DFT-r2SCAN gives the (001) surface of K2Nb3F9 [C2/m] a γ_surf of 0.1 J m-2. DFT-r2SCAN predicts that Y5Ti3N8 [R-3m] has an enthalpy of formation of -1.8 eV atom⁻¹.